Relaxed structures from a DFT study of CO2 adsorbed on bare In0.5Ga0.5As(110)

They can include metastable forms and reference structures, such as a clean host or a free molecule. Learned potentials proposed many of the starting structures, and made any amorphous part.

A slab (As30CGa15In15O2), relaxed in r2SCAN+rVV10 with the first 24 atoms held:
63
Lattice="10.1604 0 0 -0.0606 14.3474 0 0 0 26" pbc="T T F"
As 9.29 2.441 5
As 2.495 7.223 5.001
As 5.863 12.005 5.002
As 2.868 0.101 5.187
As 6.235 4.884 5.186
As 9.6 9.665 5.185
In 0.324 0.246 5.726
In 3.692 5.027 5.726
In 7.057 9.808 5.729
Ga 7.025 2.679 5.833
Ga 0.23 7.46 5.834
Ga 3.598 12.243 5.835
As 5.894 1.146 7.337
In 0.028 3.471 7.277
As 9.26 5.927 7.338
In 3.393 8.253 7.279
As 2.467 10.711 7.339
In 6.761 13.036 7.279
Ga 3.418 1.101 7.382
Ga 6.785 5.884 7.382
Ga -0.008 10.668 7.379
As 2.648 3.445 7.492
As 6.013 8.226 7.495
As 9.381 13.01 7.493
As 5.929 4.763 9.436
As 9.292 9.553 9.435
As 2.5 14.336 9.443
In 6.846 2.303 9.489
As 9.472 2.271 9.532
Ga 3.445 4.687 9.485
In 0.052 7.097 9.482
As 2.677 7.052 9.534
Ga 6.808 9.473 9.484
As 6.043 11.838 9.535
In 3.418 11.877 9.485
Ga 0.014 14.252 9.489
As 2.542 3.519 11.477
As 5.901 8.298 11.47
As 9.271 13.092 11.483
As 6.076 1.02 11.644
Ga 0.077 3.463 11.579
As 9.44 5.805 11.625
Ga 3.436 8.237 11.589
As 2.636 10.579 11.625
Ga 6.807 13.022 11.589
In 3.449 1.061 11.705
In 6.814 5.843 11.691
In 0.011 10.634 11.693
Ga 0.335 7.384 13.135
Ga 3.677 12.162 13.136
Ga 7.132 2.607 13.151
In 3.672 5.04 13.244
In 7.043 9.803 13.238
In 0.295 0.242 13.278
As 9.486 2.617 13.765
As 2.678 7.385 13.784
As 6.023 12.136 13.765
As 6.142 4.662 13.971
As 9.51 9.436 13.971
As 2.716 14.216 13.979
O 8.81 13.667 15.389
C 7.869 14.331 15.571
O 7.015 0.668 15.76

A slab (As30CGa15In15O2), relaxed in r2SCAN+rVV10 with the first 24 atoms held:
63
Lattice="10.1604 0 0 -0.0606 14.3474 0 0 0 26" pbc="T T F"
As 9.29 2.441 5
As 2.495 7.223 5.001
As 5.863 12.005 5.002
As 2.868 0.101 5.187
As 6.235 4.884 5.186
As 9.6 9.665 5.185
In 0.324 0.246 5.726
In 3.692 5.027 5.726
In 7.057 9.808 5.729
Ga 7.025 2.679 5.833
Ga 0.23 7.46 5.834
Ga 3.598 12.243 5.835
As 5.894 1.146 7.337
In 0.028 3.471 7.277
As 9.26 5.927 7.338
In 3.393 8.253 7.279
As 2.467 10.711 7.339
In 6.761 13.036 7.279
Ga 3.418 1.101 7.382
Ga 6.785 5.884 7.382
Ga -0.008 10.668 7.379
As 2.648 3.445 7.492
As 6.013 8.226 7.495
As 9.381 13.01 7.493
As 5.929 4.763 9.436
As 9.292 9.553 9.435
As 2.5 14.335 9.442
In 6.847 2.303 9.489
As 9.472 2.271 9.531
Ga 3.446 4.687 9.485
In 0.052 7.097 9.482
As 2.677 7.052 9.534
Ga 6.808 9.473 9.484
As 6.043 11.838 9.535
In 3.418 11.877 9.485
Ga 0.015 14.252 9.489
As 2.543 3.519 11.477
As 5.901 8.298 11.472
As 9.272 13.093 11.484
As 6.076 1.021 11.643
Ga 0.078 3.463 11.577
As 9.44 5.805 11.626
Ga 3.436 8.237 11.589
As 2.636 10.579 11.625
Ga 6.807 13.023 11.589
In 3.449 1.061 11.703
In 6.814 5.843 11.691
In 0.011 10.634 11.692
Ga 0.336 7.384 13.135
Ga 3.679 12.161 13.135
Ga 7.133 2.609 13.151
In 3.672 5.04 13.244
In 7.044 9.804 13.239
In 0.299 0.245 13.276
As 9.488 2.619 13.764
As 2.679 7.386 13.784
As 6.024 12.137 13.765
As 6.142 4.662 13.973
As 9.511 9.436 13.971
As 2.718 14.216 13.979
O 8.784 13.694 15.399
C 7.899 0.01 15.556
O 6.98 0.694 15.723

A slab (As30CGa15In15O2), relaxed in r2SCAN+rVV10 with the first 24 atoms held:
63
Lattice="10.1604 0 0 -0.0606 14.3474 0 0 0 26" pbc="T T F"
As 9.29 2.441 5
As 2.495 7.223 5.001
As 5.863 12.005 5.002
As 2.868 0.101 5.187
As 6.235 4.884 5.186
As 9.6 9.665 5.185
In 0.324 0.246 5.726
In 3.692 5.027 5.726
In 7.057 9.808 5.729
Ga 7.025 2.679 5.833
Ga 0.23 7.46 5.834
Ga 3.598 12.243 5.835
As 5.894 1.146 7.337
In 0.028 3.471 7.277
As 9.26 5.927 7.338
In 3.393 8.253 7.279
As 2.467 10.711 7.339
In 6.761 13.036 7.279
Ga 3.418 1.101 7.382
Ga 6.785 5.884 7.382
Ga -0.008 10.668 7.379
As 2.648 3.445 7.492
As 6.013 8.226 7.495
As 9.381 13.01 7.493
As 9.318 9.534 9.443
As 2.493 14.341 9.438
As 9.462 2.284 9.531
In 6.841 2.362 9.451
Ga 3.436 4.682 9.507
As 5.921 4.811 9.466
In 0.051 7.065 9.509
Ga 6.835 9.416 9.507
As 6.018 11.761 9.475
In 3.397 11.885 9.487
Ga 0.022 14.279 9.458
As 2.687 7.068 9.56
Ga 6.836 13.085 11.348
As 9.292 13.108 11.412
As 6.014 1.016 11.496
As 2.498 3.513 11.492
Ga 0.029 3.412 11.635
Ga 3.467 8.236 11.636
As 5.946 8.281 11.551
In 3.385 1.051 11.726
As 9.421 5.782 11.662
As 2.703 10.618 11.682
In 0.058 10.666 11.667
In 6.788 5.745 11.82
Ga 0.367 7.355 13.138
Ga 3.566 12.315 13.205
Ga 7.042 2.243 13.344
In 3.672 4.967 13.294
In 7.199 9.779 13.271
In 0.049 0.149 13.441
As 6.039 12.164 13.549
As 9.42 2.585 13.802
As 2.703 7.347 13.803
As 6.099 4.445 14.04
As 9.645 9.468 13.989
As 2.573 14.295 14.049
C 7.16 13.735 14.438
O 6.618 0.467 14.548
O 8.343 13.418 14.607
